First-principles data

Compound & System & Functional & Remark & Result \\
\hline
H–Si(100)(2×1) with one Si–H bond per dimer atom & band of the symmetric C-H stretch of CH3 bonded to N (one mode per cell) at the reacting site after the step Si-H* + Hf(NEtMe)4 → Si-NEtMe* + HfH(NEtMe)3, cell area 1.2 nm² & rev-vdW-DF2 & the product may have lower forms & harmonic wavenumber 2866 cm-1 \\
HF-adsorbed α-cristobalite SiO2(101) (3.7 molecules/nm² on a surface already bearing 4.9 F/nm²) & 1.63 nm² surface cell & r2SCAN+rVV10 & a rebuilt layer, which a real surface needn't reach & mean Bader charge (added H bonded to 1 O) 0.65 e; mean H-O bond length (added H bonded to 1 O) 0.969 Å \\
clean Ru(0001) surface & N atom (in C6H14N; bonded to 2 C, and to Ru of the surface) of the adsorbed product of the step SiH3(NiPr2) → SiH3* + NiPr2*, areal coverage of 0.99 per square nanometer & PBEsol ΔSCF on r2SCAN+rVV10 geometries & its lab check passed, but had no case like this; the product may have lower forms & core-level N 1s binding energy (from the Fermi level, calibrated to one measured line) 397.42 eV \\
a free-standing (100) film of 6 cation layers cut from monoclinic (P21/c) Hf0.5Zr0.5O2 & Hf and Zr in alternate planes, with 2 H2O taken up on each face per 27 Å² cell & one-shot HSE06 on r2SCAN+rVV10 orbitals and geometries & not checked against measurements & energy relative to the bulk monoclinic (P21/c) phase and free H2O at 0 K -5.4 meV per cation \\
nitrogen-on-oxygen substitutional defect in amorphous indium-gallium-zinc oxide (In:Ga:Zn molar ratio of 10:1:1) & Fermi level at E_c, μ referenced to ½E[N2] and ½E[O2] & r2SCAN & a learned potential made the glass; not checked against measurements, and a related check on crystals missed & standard deviation over sites of the formation energy (charge +1) 0.42 eV; standard deviation over sites of the formation energy (charge -1) 0.30 eV \\
the gas-phase dissociative electron attachment e⁻ + GaMe2(OMe) → GaMe(OMe)⁻ + CH3 & - & ωB97M-V//ωB97X-D3(BJ) & not checked against measurements & thermochemical threshold energy at 0 K 1.73 eV \\
HfO2 in the tetragonal P42/nmc structure with Al replacing 12.5% of the cations, charge-balanced by vacancies on 3.12% of the O sites & epitaxially strained to the (111) plane of the polar phase at 0% biaxial strain, in its own lowest-energy orientation, single Hf28Al4O62 SQS & r2SCAN & not checked against measurements; the tetragonal cell is distorted, and is tetragonal only on average & mean optical permittivity 4.44 \\
2H-molybdenum ditelluride & Ti(Mo) center & HSE06 & this method missed its lab check on levels & zero phonon line (hole capture at charge -2) 0.73 eV; relaxation energy (hole capture at charge -2) 0.07 eV; emission peak if radiative (hole capture at charge -2) 0.66 eV; emission width at 300 K (hole capture at charge -2) 0.14 eV \\